{"compound": "m-zirconia", "system": "(Cl_O + Sc_Zr) complex, charge -1, spin 1/2, on the O site with 3 Zr at a mean 2.09 Å, about C1 symmetry, nucleus: Zr with 7 O at 2.07 to 2.28 Å, 3.14 Å from the atom with the most spin", "method": "PBEsol on HSE06 geometries", "remark": "hardly checked against measurements for such a metal; much of the isotropic part may be the PAW potential's error; the isotropic part is numerically unsure by about 3 MHz; the orbital term is left out, and may be large; the isotropic part lacks core polarization", "isotropic hyperfine parameter a for zirconium-91 [MHz]": 20.1}
{"compound": "HfZrO4", "space_group": "Pc", "system": "C on O's site next to Ti on Hf's site, polar orthorhombic phase, Hf and Zr in alternate (001) planes, charge +1, spin 1/2, on the O site with 2 Hf and 1 Zr at a mean 2.11 Å, about C1 symmetry, nucleus: Zr with 6 O at 2.03 to 2.28 Å and 1 C at 2.59 Å, 2.59 Å from the atom with the most spin", "method": "DD-PBE0 on HSE06 geometries", "remark": "hardly checked against measurements for such a metal; this charge is never the stable one; the isotropic part is numerically unsure by about 3 MHz; the isotropic part lacks core polarization", "isotropic hyperfine parameter a for zirconium-91 [MHz]": -71.7}